Simulation summary

[DFT (r2SCAN)] rhombohedral Ni2RuTaO6 [R3]: volume = 10.5 Å³/atom
[DFT (PBEsol)] Ga2Al5As2Sb5 [R3m] (remark: doubtful: the gap is so narrow that the bands may be inverted): electron effective mass = 0.07 m_e
[HSE03] triclinic Ca2AlCrF10 [P-1], pressurized to 6 GPa: theoretical band gap = 5.34 eV
[DFT (PBEsol)] TaCo7 [Fm-3m]: density of states within about 0.2 eV of the Fermi level = 1.129 states/eV per atom, spin polarisation near the Fermi level = -50.78 %, largest spin moment on one atom = 1.807 μB
[rev-vdW-DF2] monoclinic HfPt2Se6 [C2/m]: formation energy = -0.65 eV/atom
[revTPSS] tetragonal La5As4Bi [I4/mmm]: volume = 30.5 Å³/atom
[DFT (PBEsol)] tetragonal Sr3RuFe2O9 [P4/mmm]: theoretical band gap = 0.00 eV
[DFT (r2SCAN)] hexagonal Hf4ScGaN2 [P-6m2]: density = 10.81 g/cm³, mean distance to the nearest neighbour = 2.438 Å, lattice constant a = 3.222 Å, lattice constant c = 14.63 Å, mean distance from the Sc site to its 12 nearest neighbours = 3.219 Å